{"compound": "CuPt3Y2", "space_group": "P63/mmc, no. 194", "method": "r2SCAN", "formation enthalpy [eV per atom]": -1.04}